HSEsol gives the (11-20) surface of Ga2BSbAs2 (space group #156) (slab thickness = 7.8 Å) an ionization potential of 5.32 eV.
PBEsol gives the (11-20) surface of ordered Mg0.5Zn0.5O (space group #156) (slab thickness = 4.9 Å) an ionization potential of 5.62 eV.
LDA predicts that the (100) surface of rock-salt germanium telluride (slab thickness = 18.0 Å) has an ionization potential of 4.57 eV.
PBE predicts that the (001) surface of B1 lead selenide (slab thickness = 12.2 Å) has an ionization potential of 4.55 eV.
PBEsol gives the (11-20) surface of Pb4SnSe4Te (space group R3m) (8.7 Å film) an ionization potential of 4.59 eV.
HSE06@PBE gives a two-dimensional structure of InGaSSe (space group #156) (2 monolayers) (remark: doubtful) an ionization potential of 5.95 eV.
HSE06@PBE gives the (11-20) surface of ordered AlP0.5As0.5 (space group #156) (slab thickness = 3.9 Å) an ionization potential of 6.29 eV.
PBE+D3(BJ) predicts that the (0001) surface of α-quartz GeO2 (space group P3221) (5.7 Å film) has an ionization potential of 8.09 eV.
HSE06@PBE gives the (10-10) surface of wurtzite zinc sulfide (slab thickness = 6.7 Å) an ionization potential of 6.85 eV. Measurements on ZnS (phase not stated) find an ionisation energy of 7.6 eV.
r2SCAN gives the (111) surface of diamond-cubic Ge (space group Fd-3m) (19.7 Å film, hydrogen-capped) an ionization potential of 4.50 eV.
PBEsol gives a two-dimensional structure of Pb2Sn2Se3S (remark: doubtful) an ionization potential of 4.05 eV.
PBE+D3(BJ) gives a two-dimensional structure of HfSn3Se8 (space group #10) (2 monolayers) an ionization potential of 5.77 eV.